Calculated properties

Task: estimate the LDA result for Al4TeSeS2 (P3m1) (+1% uniaxial strain along [11-20]) (remark: doubtful: the gap is so narrow that the bands may be inverted).
Answer: directional harmonic mean hole mass ⟨1/mh*⟩⁻¹ 0.302 m0

Q: What does optB86b-vdW give for cubic BaTiO3 ((001) in-plane biaxial strain of +0.75%) (remark: doubtful)?
A: The directional harmonic mean hole mass ⟨1/mh*⟩⁻¹ is 1.134 m0.

Task: estimate the PBE result for a freestanding sheet of InSbSeTe2 (biaxial strain ε∥ = +6%).
Answer: directional harmonic mean hole mass ⟨1/mh*⟩⁻¹ 0.669 m0, energy relative to the unstrained structure 46.75 meV atom⁻¹ and average in-plane stress (tensile positive) 3.557 N/m

Task: estimate the LDA result for HfZrNi2Sn2 (R3m) (+2% uniaxial strain along [0001], other dimensions held).
Answer: directional harmonic mean hole mass ⟨1/mh*⟩⁻¹ 0.578 m0, energy relative to the unstrained structure 5.198 meV atom⁻¹ and uniaxial stress (tension positive) 4.777 GPa

Q: What does PBE+D3(BJ) give for chalcostibite CuSbS2 (Pnma, No. 62)?
A: The directional harmonic mean hole mass ⟨1/mh*⟩⁻¹ is 4.615 m0.

Q: What does PBE give for ZrMoO5 (Pm, No. 6) ((010) in-plane biaxial strain of +1%)?
A: The directional harmonic mean hole mass ⟨1/mh*⟩⁻¹ is 1.869 m0.

Q: What does PBEsol give for Ba2ZrPbO6 (P4/mmm) (+2.4% biaxial strain in the (001) plane, other dimensions held) (remark: doubtful)?
A: The directional harmonic mean hole mass ⟨1/mh*⟩⁻¹ is 1.482 m0.

Q: What does PBE+D3(BJ) give for SbSeI (Pnma, No. 62) (remark: doubtful)?
A: The directional harmonic mean hole mass ⟨1/mh*⟩⁻¹ is 0.658 m0.

Q: What does PBEsol give for ordered Mg0.75Zn0.25Se (P-43m, No. 215)?
A: The directional harmonic mean hole mass ⟨1/mh*⟩⁻¹ is 0.415 m0, the G_Hill is 17.23 GPa, the Hill Young's modulus EH is 46.47 GPa, the C11 is 64.74 GPa and the C12 is 44.48 GPa.

Q: What does LDA give for ordered Zr0.5Ti0.5O2 (Cm, No. 8) ((001) in-plane biaxial strain of +2%)?
A: The directional harmonic mean hole mass ⟨1/mh*⟩⁻¹ is 1.517 m0.

Task: estimate the r2SCAN result for Al4As3Sb (R3m) (at 4 GPa).
Answer: directional harmonic mean hole mass ⟨1/mh*⟩⁻¹ 0.285 m0

Q: What does PBE give for Cs2PdI2F4 (C2/m, No. 12) (ε_[010] = -1%, uniaxial) (remark: doubtful)?
A: The directional harmonic mean hole mass ⟨1/mh*⟩⁻¹ is 0.233 m0.

Q: What does PBEsol give for a freestanding sheet of Hf2TiS5Se?
A: The directional harmonic mean hole mass ⟨1/mh*⟩⁻¹ is 0.209 m0.

Task: estimate the PBE+U result for LiMgHBr2 (P2/m, No. 10) (remark: doubtful).
Answer: directional harmonic mean hole mass ⟨1/mh*⟩⁻¹ 1.317 m0

Task: estimate the PBEsol result for a freestanding sheet of HfS2 (biaxial strain ε∥ = +2.25%).
Answer: directional harmonic mean hole mass ⟨1/mh*⟩⁻¹ 0.248 m0, energy relative to the unstrained structure 9.856 meV atom⁻¹ and average in-plane stress (tensile positive) 2.032 N/m

Q: What does PBE give for CaPbSn2O6 (Amm2, No. 38) (at a pressure of 4 GPa) (remark: doubtful)?
A: The directional harmonic mean hole mass ⟨1/mh*⟩⁻¹ is 1.401 m0.

Q: What does AM05 give for Sc3InAl2N6 (P4mm, No. 99) (remark: doubtful)?
A: The directional harmonic mean hole mass ⟨1/mh*⟩⁻¹ is 0.348 m0.

Q: What does PBEsol+U give for ordered Zr0.25Ti0.75O2 (C222, No. 21) (remark: doubtful)?
A: The directional harmonic mean hole mass ⟨1/mh*⟩⁻¹ is 2.621 m0.

Task: estimate the PBE result for SnSi2O6 (C2, No. 5).
Answer: directional harmonic mean hole mass ⟨1/mh*⟩⁻¹ 2.833 m0

Task: estimate the PBE+D3(BJ) result for ordered WSe1.75S0.25 (Cm, No. 8) (+1.5% shear, axes [001] and [010]).
Answer: directional harmonic mean hole mass ⟨1/mh*⟩⁻¹ 0.809 m0, energy relative to the unstrained structure 1.154 meV atom⁻¹ and shearing stress 1.260 GPa

Task: estimate the LDA result for Ga3Sc2AlPN5 (P3, No. 143) ((11-20) in-plane biaxial strain of +3%).
Answer: directional harmonic mean hole mass ⟨1/mh*⟩⁻¹ 0.450 m0

Task: estimate the GFN1-xTB (tight binding) result for ordered W0.75Mo0.25Se2 (Pmm2, No. 25) ((010) in-plane biaxial strain of +1.5%).
Answer: directional harmonic mean hole mass ⟨1/mh*⟩⁻¹ 0.673 m0, energy relative to the unstrained structure 4.902 meV atom⁻¹ and half-trace of the in-plane stress tensor (compression negative) 2.680 GPa

Q: What does LDA give for ordered Sn0.2Si0.8C (I-4m2, No. 119) (+3% biaxial strain parallel to (100), zero out-of-plane strain) (remark: doubtful)?
A: The directional harmonic mean hole mass ⟨1/mh*⟩⁻¹ is 0.539 m0.

Task: estimate the PBEsol result for Ba2SrTi3O9 (P4/mmm, No. 123) (ε_[100] = -4.5%, uniaxial).
Answer: directional harmonic mean hole mass ⟨1/mh*⟩⁻¹ 1.153 m0, energy relative to the unstrained structure 25.25 meV atom⁻¹ and uniaxial stress (tension positive) -15.23 GPa